DFT results

Ba3In8Sn3 [Immm]
functional: DFT-r2SCAN
states at the Fermi level per eV per atom of its element (Ba 5d): 0.33
states at the Fermi level per eV per atom of its element (In 5s): 0.056
states at the Fermi level per eV per atom of its element (In 5p): 0.27
states at the Fermi level per eV per atom of its element (Sn 5s): 0.076
states at the Fermi level per eV per atom of its element (Sn 5p): 0.35

Zn2Ga8Al3 [Cmmm]
functional: DFT-r2SCAN
states at the Fermi level per eV per atom of its element (Zn 3d): 0.014
states at the Fermi level per eV per atom of its element (Ga 4s): 0.095
states at the Fermi level per eV per atom of its element (Ga 4p): 0.26
states at the Fermi level per eV per atom of its element (Al 3p): 0.17

tetragonal Pd9MnLa2 [P4/mmm]
functional: DFT-r2SCAN
states at the Fermi level per eV per atom of its element (La 5d): 0.42
states at the Fermi level per eV per atom of its element (La 4f): 0.026
states at the Fermi level per eV per atom of its element (Mn 3d): 0.20
states at the Fermi level per eV per atom of its element (Pd 4d): 0.38

Mg8Zn2In [Immm]
functional: DFT-r2SCAN
states at the Fermi level per eV per atom of its element (Zn 3d): 0.005
states at the Fermi level per eV per atom of its element (In 5s): 0.048
states at the Fermi level per eV per atom of its element (In 5p): 0.42

orthorhombic Au5Rb7H2 [Immm]
functional: DFT-r2SCAN
states at the Fermi level per eV per atom of its element (Au 5d): 0.007
states at the Fermi level per eV per atom of its element (H 1s): 0.020

tetragonal Ga4Au3CuY2 [P-4m2]
functional: DFT-r2SCAN
states at the Fermi level per eV per atom of its element (Y 4d): 0.79
states at the Fermi level per eV per atom of its element (Cu 3d): 0.14
states at the Fermi level per eV per atom of its element (Au 5d): 0.10
states at the Fermi level per eV per atom of its element (Ga 4s): 0.042
states at the Fermi level per eV per atom of its element (Ga 4p): 0.40

orthorhombic GaRh5Sc6 [Immm]
functional: DFT-r2SCAN
states at the Fermi level per eV per atom of its element (Sc 3d): 0.34
states at the Fermi level per eV per atom of its element (Rh 4d): 0.34
states at the Fermi level per eV per atom of its element (Ga 4s): 0.094
states at the Fermi level per eV per atom of its element (Ga 4p): 0.44

hexagonal AuYSb [P63/mmc]
functional: DFT-r2SCAN
states at the Fermi level per eV per atom of its element (Y 4d): 0.070
states at the Fermi level per eV per atom of its element (Au 5d): 0.005
states at the Fermi level per eV per atom of its element (Sb 5s): 0.008
states at the Fermi level per eV per atom of its element (Sb 5p): 0.014

HfZr3O [Pm-3m]
functional: DFT-r2SCAN
states at the Fermi level per eV per atom of its element (Hf 5d): 0.91
states at the Fermi level per eV per atom of its element (Zr 4d): 0.62
states at the Fermi level per eV per atom of its element (O 2p): 0.031

monoclinic MoTa4Hf [C2/m]
functional: DFT-r2SCAN
states at the Fermi level per eV per atom of its element (Hf 5d): 1.13
states at the Fermi level per eV per atom of its element (Ta 5d): 1.02
states at the Fermi level per eV per atom of its element (Mo 4d): 0.57

tetragonal Zn2MgY2 [P4/mbm]
functional: DFT-r2SCAN
states at the Fermi level per eV per atom of its element (Y 4d): 1.14
states at the Fermi level per eV per atom of its element (Zn 3d): 0.012

Sc4GaC2As [P-6m2]
functional: DFT-r2SCAN
states at the Fermi level per eV per atom of its element (Sc 3d): 0.20
states at the Fermi level per eV per atom of its element (Ga 4s): 0.057
states at the Fermi level per eV per atom of its element (Ga 4p): 0.57
states at the Fermi level per eV per atom of its element (C 2p): 0.036
states at the Fermi level per eV per atom of its element (As 4s): 0.009
states at the Fermi level per eV per atom of its element (As 4p): 0.44

orthorhombic Co5Hf2B4 [Fmmm]
functional: DFT-r2SCAN
states at the Fermi level per eV per atom of its element (Hf 5d): 0.60
states at the Fermi level per eV per atom of its element (Co 3d): 0.55
states at the Fermi level per eV per atom of its element (B 2p): 0.16

monoclinic Sn3AuSr2 [Cm]
functional: DFT-r2SCAN
states at the Fermi level per eV per atom of its element (Sr 4d): 0.47
states at the Fermi level per eV per atom of its element (Au 5d): 0.082
states at the Fermi level per eV per atom of its element (Sn 5s): 0.078
states at the Fermi level per eV per atom of its element (Sn 5p): 0.50

monoclinic Sn3CoTe [P21]
functional: r2SCAN+rVV10
states at the Fermi level per eV per atom of its element (Co 3d): 0.68
states at the Fermi level per eV per atom of its element (Sn 5s): 0.049
states at the Fermi level per eV per atom of its element (Sn 5p): 0.33
states at the Fermi level per eV per atom of its element (Te 5s): 0.018
states at the Fermi level per eV per atom of its element (Te 5p): 0.18

monoclinic BiMg3N [C2/m]
functional: DFT-r2SCAN
states at the Fermi level per eV per atom of its element (Bi 6s): 0.022
states at the Fermi level per eV per atom of its element (Bi 6p): 0.26
states at the Fermi level per eV per atom of its element (N 2p): 0.050

tetragonal Pt2Ru2Ni [I4/mmm]
functional: DFT-r2SCAN
states at the Fermi level per eV per atom of its element (Ni 3d): 1.57
states at the Fermi level per eV per atom of its element (Ru 4d): 0.98
states at the Fermi level per eV per atom of its element (Pt 5d): 0.57

CoNi5 [C2/m]
functional: DFT-r2SCAN
states at the Fermi level per eV per atom of its element (Co 3d): 0.99
states at the Fermi level per eV per atom of its element (Ni 3d): 0.87

tetragonal Al8GaAu4La [I4/mmm]
functional: DFT-r2SCAN
states at the Fermi level per eV per atom of its element (La 5d): 0.53
states at the Fermi level per eV per atom of its element (La 4f): 0.097
states at the Fermi level per eV per atom of its element (Au 5d): 0.052
states at the Fermi level per eV per atom of its element (Ga 4s): 0.022
states at the Fermi level per eV per atom of its element (Ga 4p): 0.28
states at the Fermi level per eV per atom of its element (Al 3p): 0.25

trigonal K3SrB2O6 [P-3m1]
functional: DFT-r2SCAN
states at the Fermi level per eV per atom of its element (Sr 4d): 0.094
states at the Fermi level per eV per atom of its element (B 2p): 0.002
states at the Fermi level per eV per atom of its element (O 2p): 0.79

triclinic Rh2Ru3Ni [P-1]
functional: DFT-r2SCAN
states at the Fermi level per eV per atom of its element (Ni 3d): 1.30
states at the Fermi level per eV per atom of its element (Ru 4d): 1.00
states at the Fermi level per eV per atom of its element (Rh 4d): 0.98

trigonal GaMn8Hf3 [P3m1]
functional: DFT-r2SCAN
states at the Fermi level per eV per atom of its element (Hf 5d): 0.60
states at the Fermi level per eV per atom of its element (Mn 3d): 0.53
states at the Fermi level per eV per atom of its element (Ga 4s): 0.021
states at the Fermi level per eV per atom of its element (Ga 4p): 0.20

monoclinic OsAg3I2Br6 [C2/m]
functional: r2SCAN+rVV10
states at the Fermi level per eV per atom of its element (Ag 4d): 0.11
states at the Fermi level per eV per atom of its element (Os 5d): 0.76
states at the Fermi level per eV per atom of its element (I 5p): 0.27
states at the Fermi level per eV per atom of its element (Br 4p): 0.11

monoclinic IrMn3Zr4 [P2/m]
functional: DFT-r2SCAN
states at the Fermi level per eV per atom of its element (Zr 4d): 0.77
states at the Fermi level per eV per atom of its element (Mn 3d): 0.47
states at the Fermi level per eV per atom of its element (Ir 5d): 0.37